First-principles data

1. bare anatase TiO2(101), recoil ejection of O from the surface, O on top of the slab, bound to the surface by 2 O-Ti bonds, kicked 25° off the outward normal along a random unobstructed azimuth, 1.16 nm² lateral cell, 0 K: r²SCAN mean length of its O–Ti bonds with the surface prior to the kick 1.84 Å, pre-kick Bader charge of the kicked O -1.00 e, pre-recoil average Bader net charge of the titanium atoms bonded to it 2.24 e